Calculated properties

Within optB88-vdW, an Ir_Ru center in AgRuF6 (P-31c) (sublattice concentration 1/6) (remark: doubtful: it includes the strain energy of another functional's geometry) is found to have a substitution energy E_sub of 1.70 eV.
Al substituting for Si (site 3 of 4) in Pt3Ni3Ge2Si4 (Pmm2) (1 in 16) was studied in optB88-vdW (remark: doubtful: it includes the strain energy of another functional's geometry), where its substitution energy E_sub equals -0.97 eV.
Cd substituting for In (next to 3 Cu, 3 In and 8 Ni) in Ni5Cu3In4 (P3m1) (1 in 12) was studied in r2SCAN+SOC (remark: doubtful: it includes the strain energy of another functional's geometry), where its substitution energy E_sub equals 0.39 eV.
Within DFT-PBEsol, Ti substituting for Lu (site 3 of 4) in Sr3Lu4O9 (R3) (1 in 8) is found to have a substitution energy E_sub of 2.20 eV.
Within DFT-r2SCAN, a Bi_Ge center (site 3 of 6) in Sn2SiGe3 (P1) (sublattice concentration 1/12) (remark: doubtful) is found to have a substitution energy E_sub of 1.00 eV.
Within r2SCAN+SOC, a Cd_Ga center in Al3Ga2NiSc3 (P31m) (sublattice concentration 1/6) is found to have a substitution energy E_sub of 1.37 eV.
Within PET-OMat-S (machine-learned potential), an In_Ge center (site 2 of 2) in Ga2Zn3Ge3N8 (Cmm2) (sublattice concentration 1/6) is found to have a substitution energy E_sub of 1.33 eV.
Within DFT-r2SCAN, an O_N center in tripotassium nitride (P6_3/mcm) (sublattice concentration 1/6) is found to have a substitution energy E_sub of -5.21 eV.